Computed values

[DFT (r2SCAN)] Mo3 N1 Pd1 Pt1 (P213), (210)-oriented surface: WF = 4.23 eV
[DFT (r2SCAN)] Al2 Ge1 Mn3 (Cmmm), (131)-oriented surface: WF = 4.54 eV
[DFT (r2SCAN)] Ta8 Zn1 (I4/mmm), (301)-oriented surface: WF = 4.76 eV
[DFT (r2SCAN)] Ti5Al2C3 MAX phase, (01-12)-oriented surface: WF = 3.98 eV
[DFT (r2SCAN)] Fe4 V1 (Fmmm), (101)-oriented surface: WF = 3.79 eV
[r2SCAN+rVV10] Sb2 Ti1 (I4/mcm), (312)-oriented surface: WF = 4.58 eV
[DFT (r2SCAN)] Ir1 Ni3 Sc2 (R-3m), (21-31)-oriented surface, no spin: WF = 3.62 eV
[DFT (r2SCAN)] Sr13Ir2 (P-1), (100) surface: WF = 2.51 eV